Within GGA-PBEsol, Ga2SiSe (I-42d) (+1% biaxial strain in the (100) plane, other dimensions held) is found to have a strain energy of 1.945 meV/atom and an avg. in-plane stress (+ = tension) of 1.328 GPa.
Ge5 S1 Se1 Te3 (Cm) ((001) biaxial strain, ε = -2%) was studied in r²SCAN, where its strain energy equals 3.577 meV/atom and its avg. in-plane stress (+ = tension) equals -1.129 GPa.